MoSbF6 (space group P3) | DFT-r2SCAN (remark: not the ground state; doubtful: it includes the strain energy of another functional's geometry) | relative energy E_rel (reference: R-3 ordering) 0.101 meV per atom
CdIn2SiO6 (space group R3), R3 order with 65% unlike pairs | DFT-HSE06 | relative energy E_rel (reference: R-3 ordering) -17.26 meV per atom
CdLa2MnO6 (space group R3), R3 order with 57% unlike pairs | AM05 (remark: doubtful: it includes the strain energy of another functional's geometry) | relative energy E_rel (reference: R-3 ordering) 66.30 meV per atom
AuAgF6 (space group P-3) | DFT-r2SCAN (remark: doubtful: two programs disagree under PBEsol) | relative energy E_rel (reference: R-3 ordering) 72.89 meV per atom
CdHfO3 (space group R3), R3 order with 88% unlike pairs | DFT (LDA) (remark: doubtful: it includes the strain energy of another functional's geometry) | relative energy E_rel (reference: R-3 ordering) 19.75 meV per atom
CoPdO3 (space group R3c), R3 order with 100% unlike pairs | OFR2 (remark: doubtful: it includes the strain energy of another functional's geometry) | relative energy E_rel (reference: R-3 ordering) 30.84 meV per atom
CdHfF6 (space group P3) | DFT-PBEsol | relative energy E_rel (reference: R-3 ordering) 75.50 meV per atom | directionally averaged hole effective mass (harmonic mean) 2.708 m_e
CuMoF6 (space group P-3) | CHGNet 0.3.0 (machine-learned potential) | relative energy E_rel (reference: R-3 ordering) 91.14 meV per atom
ZnSnCl6 (space group P3) | DFT-HSE06 | relative energy E_rel (reference: R-3 ordering) 2.905 meV per atom
CuAlF6 (space group P-3) | optPBE-vdW (remark: doubtful: it includes the strain energy of another functional's geometry) | relative energy E_rel (reference: R-3 ordering) -33.35 meV per atom
MgTiCl6 (space group P-3) | HISS (remark: doubtful: it includes the strain energy of another functional's geometry) | relative energy E_rel (reference: R-3 ordering) -29.03 meV per atom
WTeO6 (space group P-3) | DFT (LDA) (remark: doubtful: it includes the strain energy of another functional's geometry) | relative energy E_rel (reference: R-3 ordering) -5.433 meV per atom
BiInF6 (space group P-3) | WC (remark: doubtful: it includes the strain energy of another functional's geometry) | relative energy E_rel (reference: R-3 ordering) 5.226 meV per atom